DFT results

According to r²SCAN, Rb2Zr3OF12 (R-3m) has a per-axis rms displacement of Rb atoms from equilibrium at 298 K of 0.141 Å, a per-axis rms displacement of Zr atoms from equilibrium at 298 K of 0.071 Å, a per-axis rms displacement of O atoms from equilibrium at 298 K of 0.082 Å and a per-axis rms displacement of F atoms from equilibrium at 298 K of 0.107 Å.
At the r²SCAN level, Ge2P2S6 (P21/c) shows a per-axis rms displacement of Ge atoms from equilibrium at 298 K of 0.141 Å, a per-axis rms displacement of P atoms from equilibrium at 298 K of 0.110 Å and a per-axis rms displacement of S atoms from equilibrium at 298 K of 0.136 Å.
According to r²SCAN, MgAgAs-type ErAuSn has a per-axis rms displacement of Er atoms from equilibrium at 298 K of 0.078 Å, a per-axis rms displacement of Au atoms from equilibrium at 298 K of 0.083 Å and a per-axis rms displacement of Sn atoms from equilibrium at 298 K of 0.077 Å.
According to r2SCAN+U, orthorhombic CaMnGeO4 (Pnma, No. 62) has a per-axis rms displacement of Ca atoms from equilibrium at 298 K of 0.080 Å, a per-axis rms displacement of Mn atoms from equilibrium at 298 K of 0.088 Å, a per-axis rms displacement of Ge atoms from equilibrium at 298 K of 0.071 Å and a per-axis rms displacement of O atoms from equilibrium at 298 K of 0.087 Å.
According to r2SCAN+U, pyroxene SrMnGe2O6 has a per-axis rms displacement of Sr atoms from equilibrium at 298 K of 0.087 Å, a per-axis rms displacement of Mn atoms from equilibrium at 298 K of 0.080 Å, a per-axis rms displacement of Ge atoms from equilibrium at 298 K of 0.070 Å and a per-axis rms displacement of O atoms from equilibrium at 298 K of 0.090 Å.
At the r2SCAN+rVV10 level, orthorhombic CsNdCdTe3 (Cmcm, No. 63) shows a per-axis rms displacement of Cs atoms from equilibrium at 298 K of 0.166 Å, a per-axis rms displacement of Nd atoms from equilibrium at 298 K of 0.120 Å, a per-axis rms displacement of Cd atoms from equilibrium at 298 K of 0.137 Å and a per-axis rms displacement of Te atoms from equilibrium at 298 K of 0.122 Å.
According to r²SCAN, trigonal Fe5Si (P-3m1, No. 164) has a per-axis rms displacement of Fe atoms from equilibrium at 298 K of 0.068 Å and a per-axis rms displacement of Si atoms from equilibrium at 298 K of 0.083 Å.
At the r²SCAN level, cubic Ba2AgTaO6 (Fm-3m, No. 225) shows a per-axis rms displacement of Ag atoms from equilibrium at 298 K of 0.056 Å, a per-axis rms displacement of Ba atoms from equilibrium at 298 K of 0.082 Å, a per-axis rms displacement of Ta atoms from equilibrium at 298 K of 0.057 Å and a per-axis rms displacement of O atoms from equilibrium at 298 K of 0.100 Å.